B1 hafnium(IV) carbide, Ni dopant on a Hf site, 1 of 16 replaced
functional: PET-OMat-S (machine-learned potential)
substitution energy E_sub: 5.73 eV

NiAs-type SnCu (P63/mmc), Pt substituting for Sn, 1 in 16
functional: PET-OMat-S (machine-learned potential)
substitution energy E_sub: 0.22 eV

MgIn2SnAs4 (magnesium indium tin arsenide) (I-42m), Ge dopant on an In site, 1 of 10 replaced
functional: r²SCAN+SOC
substitution energy E_sub: 1.51 eV

GePdS2Se (C2/m), Te dopant on a S site (2-fold site), 1 of 12 replaced
functional: GGA-PBEsol
remark: doubtful: it includes the strain energy of another functional's geometry
substitution energy E_sub: 0.67 eV